When ordered Si0.5Ge0.5 (space group R3m) (+1.6% biaxial strain parallel to (0001)) is calculated with r2SCAN+rVV10, the theoretical smallest direct gap is 0.569 eV. When ordered AlTe0.5Se0.5 (space group R3m) is calculated with LDA, the hole mass (harmonic mean over directions) is 0.307 m_e, the shear modulus (Hill average) is 16.76 GPa, the Young's modulus (Hill average) is 42.11 GPa, the elastic constant C11 is 86.91 GPa and the elastic constant C12 is 22.41 GPa. We ran PET-OMat-S (machine-learned potential) on RuCo4Si10 (space group I4/mmm) and found that its elastic constant C44 is 86.66 GPa. We ran SevenNet-l3i5 (machine-learned potential) on Sn2GeSi5 (space group Pm) (+1.5% biaxial strain in the (100) plane) and found that its volume is 24.6 Å³ per atom.